Calculated properties

* SnGe2SiO8 (space group Cmmm): rigid-ion Morse (force field) V/N 9.7 Å^3/atom
* BaCaV2O7 (space group Immm): DFT-r2SCAN total magnetic moment per atom 0.00 Bohr magnetons per atom